When a H–Si defect pair (H<sub>i</sub>–Si<sub>Ge</sub>) in diamond-cubic Ge (at the measured lattice, charge 0, spin 1/2, about C3v symmetry, nucleus: Ge with 4 Ge at 2.44 to 2.45 Å, 7.66 Å from the atom with the most spin, mean of 3 alike) is calculated with DD-PBE0 on HSE06 geometries (remark: this charge is never the stable one; probably depends on the cell's size; the isotropic part lacks core polarization), the ⁷³Ge Fermi contact hyperfine interaction is -9.72 MHz and the b(⁷³Ge) (hyperfine tensor with A∥ = a + 2b) is -0.08 MHz. We ran dielectric-dependent r2SCAN hybrid on r2SCAN geometries on substitutional Cr on the Si site at the 90° Shockley partial dislocation in Si in No. 227 (Burgers vector 1/6⟨112⟩, line along ⟨110⟩, glide plane (111), core structure: glide set, with the single-period reconstruction, one defect per 15.4 Å of line) (remark: the same calculation in r2SCAN missed its lab check) and found that its binding energy to the dislocation (positive = attractive) for a mid-gap Fermi level, charge state -1 at the core and 0 in the bulk is 1.20 eV. When an O vacancy with added NH near the interface of amorphous HfO2 on amorphous SiO2 (1.2 Å into the amorphous HfO2 from interface 1) is calculated with TASK (remark: one site in one model; a metastable level in HSE06; the passivant doesn't stay bonded at the defect; the defect moves or rebonds away from this site; includes a wider rearrangement of the stack; an unsure charge correction; the same calculation in HSE06 missed its lab check), the (+4/+3) charge transition level above the a-HfO<sub>2</sub> VBM is 1.64 eV. We ran harmonic transition-state theory on optB88-vdW//rev-vdW-DF2 on the reaction NiCp2* + H* → Ni(Cp)* + CpH* on Ni/Si-terminated NiSi(010) (axes b < a < c) (remark: the same calculation in rev-vdW-DF2 missed its lab check on barriers; the path may rise further; a much lower path may exist; only an estimate, as no saddle converged) and found that its log10 of the site-normalized forward rate constant in s⁻¹ at unit coverages, 200 °C is -3.9, its log10 of the site-normalized forward rate constant in s⁻¹ at unit coverages, 300 °C is -0.9, its log10 of the site-normalized forward rate constant in s⁻¹ at unit coverages, 400 °C is 1.1 and its lg(k<sub>rev</sub>/s⁻¹) at 300 °C, site-normalised, unit coverages is -20.0.